Simulation summary

DFT-PBEsol predicts that S segregated at the Σ9 (221)[1-10] symmetric tilt grain boundary in fcc Rh (one solute atom per 0.87 nm²) (remark: only its sign in r2SCAN was checked against measurements) has a Rice-Wang change in work of separation per solute atom, solute left in its as-cleaved position (negative if embrittling) of -1.75 eV.

DFT-PBEsol gives Mn substituting for Al at the coincidence interface of NiAl(110) with O-terminated α-quartz SiO2(0001) (one solute atom per 1.74 nm², matched at 15:8 surface cells, rotated by 30°, SiO2 strained by 2.9% and 0.8%) (remark: the same calculation in r2SCAN missed its lab check; an idealized interface, with no sites tried inside the SiO2; the partner has distorted; the conductor would break within itself first; the fracture surfaces are metastable; the bare oxygen-rich face may have a lower form) an effect of solute on work of separation, per solute atom, Rice-Wang (positive = cohesion-enhancing, negative = embrittling), NiAl-side fracture surface carrying the solute of -0.23 eV.

RPBE gives H at the Ru/TiN coincidence phase boundary, (0001) plane of Ru against the Ti-terminated (111) plane of TiN (one solute atom per 1.01 nm², matched at 16:13 surface cells, rotated by 13.9°, TiN strained by 0.3% and 0.3%) (remark: the same calculation in r2SCAN missed its lab check; an idealized interface, with no sites tried inside the TiN; the conductor would break within itself first) a Rice-Wang ΔW_sep per solute, solute retained on the cleaved Ru surface (< 0 embrittling) of -0.43 eV.

DFT-PBEsol predicts that the Cu(111)/bcc Ta(110) CSL heterointerface containing Au (one solute atom per 0.78 nm², matched at 14:10 surface cells, rotated by 10.2°, Ta strained by 3.1% and -2.7%) (remark: the same calculation in r2SCAN missed its lab check; an idealized interface, with no sites tried inside the Ta; the conductor would break within itself first) has a Rice-Wang ΔW_sep per solute, solute retained on the cleaved Ta surface (< 0 embrittling) of -0.50 eV.

RPBE predicts that hydrogen at the coincidence-lattice interface of molybdenum (110) with the oxygen-terminated (0001) face of α-quartz SiO2 (one solute atom per 1.19 nm², matched at 17:6 surface cells, rotated by 4.7°, SiO2 strained by -0.9% and -4.3%) (remark: the same calculation in r2SCAN missed its lab check; an idealized interface, with no sites tried inside the SiO2; the partner has distorted; the conductor would break within itself first; the fracture surfaces are metastable; the bare oxygen-rich face may have a lower form) has a Rice-Wang ΔW_sep per solute, solute retained on the cleaved Mo surface (< 0 embrittling) of -0.47 eV.

DFT-r2SCAN predicts that S occupying Mo sites at the coincidence-lattice interface of tetragonal MoSi2(110) against Ta-terminated TaN(0001) (WC structure) (one solute atom per 0.71 nm², matched at 4:9 surface cells, rotated by 0.1°, TaN strained by 2.8% and 2.5%) (remark: this method missed its lab check; an idealized interface, with no sites tried inside the TaN; the host has moments that may be an artifact; the conductor would break within itself first) has an effect of solute on work of separation, per solute atom, Rice-Wang (positive = cohesion-enhancing, negative = embrittling), TaN-side fracture surface carrying the solute of -4.78 eV and a solute effect on work of separation, ΔW_sep per unit area, solute on the TaN cleavage surface of -1.08 J/m².

DFT-PBEsol predicts that tin substituted for titanium at the (011) twin boundary in C54-structured TiSi2 (one solute atom per 1.13 nm², with a the shortest axis and c the longest) (remark: not checked against measurements; the fracture surfaces are metastable) has an effect of solute on work of separation, per solute atom, Rice-Wang (positive = cohesion-enhancing, negative = embrittling), ground-state solute site on either fracture surface of -3.08 eV.

RPBE gives H at the Σ9 (221)[1-10] symmetric tilt grain boundary in fcc Ir (one solute atom per 0.89 nm²) (remark: only its sign in r2SCAN was checked against measurements) an effect of solute on work of separation, per solute atom, Rice-Wang (positive = cohesion-enhancing, negative = embrittling), ground-state solute site on either fracture surface of -0.78 eV.